Calculated properties

Formula	Space group	Case	Functional	Remark	Result
hexagonal BN	-	aluminum–aluminum defect pair (Al_B–Al_B), at the measured lattice, charge +1, spin 1/2, about C2 symmetry, nucleus: N with 3 B at 1.43 to 1.47 Å, 2.42 Å from the atom with the most spin, mean of 2 alike	r2SCAN on HSE06 geometries	in a test radical the isotropic part was over 25% off the all-electron value	¹⁴N isotropic hyperfine coupling constant 4.25 MHz; ¹⁴N dipolar HFCC A_dip (A∥ = A_iso + 2A_dip) 1.92 MHz
wurtzite GaN	P63mc	interstitial Mo, charge +1, spin 1/2, about C3v symmetry, nucleus: N with 4 Ga at 1.92 to 2.20 Å and 1 Mo at 2.25 Å, 2.25 Å from the atom with the most spin, mean of 3 alike	DD-PBE0 on HSE06 geometries	-	¹⁴N isotropic hyperfine coupling constant 1.14 MHz; ¹⁴N dipolar HFCC A_dip (A∥ = A_iso + 2A_dip) 2.22 MHz; ¹⁴N NQCC 0.70 MHz; atomic spin population (Voronoi partitioning) 0.047 electrons
wurtzite AlN	P63mc	O on N's site next to Zn on Al's site, charge +1, spin 1/2, about Cs symmetry, nucleus: N with 4 Al at 1.88 to 1.90 Å, 2.96 Å from the atom with the most spin	r2SCAN on HSE06 geometries	in a test radical the isotropic part was over 25% off the all-electron value	¹⁴N isotropic hyperfine coupling constant 2.96 MHz; ¹⁴N dipolar HFCC A_dip (A∥ = A_iso + 2A_dip) 2.60 MHz
beta-Si3N4	P6_3/m, #176	magnesium–oxygen defect pair (Mg_Si–O_i), charge -1, spin 1/2, about Cs symmetry, nucleus: N with 3 Si at 1.74 Å, 2.97 Å from the atom with the most spin	r2SCAN on HSE06 geometries	in a test radical the isotropic part was over 25% off the all-electron value	¹⁴N isotropic hyperfine coupling constant 1.09 MHz; ¹⁴N dipolar HFCC A_dip (A∥ = A_iso + 2A_dip) 1.18 MHz
sinoite (Si2N2O)	-	substitutional manganese on the silicon site, charge +1, spin 1, about C1 symmetry, nucleus: N with 1 Mn at 1.76 Å and 2 Si at 1.76 Å, 1.76 Å from the atom with the most spin, the lower in isotropic coupling's size of 2 such	DD-PBE0 on HSE06 geometries	-	¹⁴N isotropic hyperfine coupling constant -4.38 MHz; ¹⁴N dipolar HFCC A_dip (A∥ = A_iso + 2A_dip) -2.62 MHz; atomic spin population (Voronoi partitioning) 0.006 electrons